Computed values

| crystal | symmetry | theory | bulk modulus [GPa] |
|---|---|---|---|
| ordered Ba0.5Sr0.25Ca0.25 | F-43m | HSE06 | 11 |
| Ti6GaN | R-3 | PBEsol | 138 |